{"formula": "NiMnO2F2", "sg": "P2/c", "xc": "r2SCAN+U", "electron effective mass along an axis tilted 16 degrees from [10−1] [m_0]": 3.8, "electron effective mass along an axis tilted 22 degrees from [101] [m_0]": 10, "m_e* along b [m_0]": 37}
{"formula": "TaO2Cl", "sg": "Cmcm", "xc": "HSE06 hybrid DFT", "calculated energy gap [eV]": 3.60}
{"formula": "CoMo2Sb2O10", "sg": "C2/c", "xc": "r2SCAN+U", "stiffness matrix element C44 [GPa]": 40.1, "stiffness matrix element C55 [GPa]": 31.5, "stiffness matrix element C66 [GPa]": 10.3, "stiffness matrix element C15 [GPa]": 4.6, "stiffness matrix element C25 [GPa]": 5.9, "stiffness matrix element C35 [GPa]": 0.8}
{"formula": "Na4P2S6", "sg": "C2/m", "xc": "r2SCAN meta-GGA", "electron effective mass at 30° from the normal to the ab plane [m_0]": 0.51, "m_e* along b [m_0]": 0.55, "effective electron mass at 30° to the a direction [m_0]": 2.0}